When the (1 1 1) face of Lu1 Ru2 Sc1 (space group Fm-3m, No. 225) is calculated with r2SCAN, the surface energy is 2.06 J/m².

We ran r2SCAN on the (1 0 0) face of Ga1 Ni1 Sn1 (space group F-43m, No. 216) (NSP calculation) and found that its surface energy is 1.26 J/m².

When Ca1 Ni1 Sn3 (space group Cmmm, No. 65) is calculated with r2SCAN, the net magnetic moment is 0.00 μB per atom.

When Mn7SiO12 (space group I41/acd) is calculated with r2SCAN+U, the bulk modulus is 183 GPa.

We ran r2SCAN on Ta (space group P63/mmc, No. 194) (NSP calculation) and found that its formation energy is 0.09 eV per atom.

We ran PBEsol on C4 Ta3 Ti1 (space group Pm-3m, No. 221) and found that its density is 12.38 g/cm³, its energy above competing phases is 2 meV/atom and its states at Fermi level is 0.30 per eV per atom.

We ran r2SCAN+rVV10 on cubic spinel ZnGa2O4 and found that its computed band gap is 3.24 eV.

When Cu2 Sc1 Zn9 (space group I41/amd, No. 141) is calculated with r2SCAN, the formation energy is -0.20 eV per atom.